Calculated properties

| Crystal | Symmetry | System | Functional | Remark | Result |
|---|---|---|---|---|---|
| homogeneous gas reaction in which RhCl(PF₃) oxidatively adds PH₃ to afford RhH(PH₂)Cl(PF₃) | - | - | ωB97X-D3(BJ) | a species has a lower, rearranged form | P–H distance in the product (broken bond) 2.69 Å; Mayer bond order (MBO) of the cleaved P–H bond in the product 0.06; product Rh-P bond length (bond formed by the reaction) 2.25 Å; Mayer bond order (MBO) of the newly formed Rh–P bond in the product 1.16; product Rh-H bond length (bond formed by the reaction) 1.50 Å; Mayer bond order (MBO) of the newly formed Rh–H bond in the product 0.91 |
| wz-GaN with a cation-site In concentration of 8.33% | - | (0001)-oriented film at -1% epitaxial strain, biaxial, one Ga₄₄In₄N₄₈ special quasirandom structure, uniform switching through the hexagonal layered (h-BN-type) phase | r²SCAN+rVV10 | this method missed its lab check; real films switch at far lower fields | intrinsic coercive field for forward switching, from the steepest slope of the energy path 48.9 MV/cm; homogeneous-switching coercive field from the path's steepest slope, backward 48.8 MV/cm |
| the aqueous equilibrium [Mg(H2O)6]²⁺ + C10H12N2O8⁴⁻ ⇌ [Mg(C10H12N2O8)(H2O)]²⁻ + 5 H2O | - | ligand, in any protonation state: ethylenediaminetetraacetate | PBE0-D3(BJ)/SMD//B3LYP-D4 with no outer waters | the same calculation in ωB97M-V/SMD missed its lab check; the method's mean absolute error on like measurements is 10.0 log units | log stability constant (log₁₀ K) at 25 °C 35.5 |
| a-InGaZnO (In:Ga:Zn = 3:2:1) | - | O atom (of those within 4 Å) whose 1s level changes most at an O vacancy (charge 0) | HSE06 ΔSCF on r²SCAN geometries | not checked against measurements; a learned potential made the glass; some sites may ionize in a larger cell; some sites aren't minima in HSE06; some sites include a lasting rearrangement of the glass | ΔEB(O 1s) relative to the O average in the defect-free film (mean of the 7 sites coordinated to 1 In, 1 Ga and 1 Zn) -0.15 eV |
| 4H-SiC(000-1), with one H on each top C atom | - | recoil ejection of Si from the surface, kick along the outward normal to the Si atom, which has 4 Si-C bonds to the surface and lies 1.70 Å below the highest atom, 0.98 nm² cell at 0 K | r²SCAN+rVV10 on r²SCAN geometries | not checked against measurements | energy required to fully detach neutral Si without re-optimisation of any atomic positions 13.40 eV |
| tausonite (STO) | - | Be on the Ti site (Be(Ti)) | HSE06 hybrid DFT | - | nearest-neighbor Be-O distance (charge state +2) 1.59 Å; magnitude of the Be displacement from its lattice site for defect charge +2 0.79 Å; nearest-neighbor Be-O distance (charge state -2) 1.59 Å; magnitude of the Be displacement from its lattice site for defect charge -2 0.75 Å |
| the gas-phase addition VOCl3 + SiH2Cl2 → V(SiH2ClO)Cl4 | - | - | ωB97M-V//ωB97X-D3(BJ) | not checked against measurements | activation enthalpy ΔH‡ at 298 K for the singlet pathway from isolated reactants 123.7 kJ mol⁻¹ |
| monoclinic zirconium dioxide | No. 14 | Ga–Ti complex (Ga(Zr)–Ti(Zr)), charge 0, spin 1/2, about C1 symmetry, nucleus: Ti with 7 O at 1.85 to 2.48 Å, part of the defect, 1.96 Å from the atom with the most spin | HSE06 hybrid DFT | transition-metal guests' couplings missed their lab check; a lower, rearranged state exists; much of the isotropic part may be the PAW potential's error; the orbital term is left out, and may be large | A_iso(⁴⁷Ti) 4.68 MHz |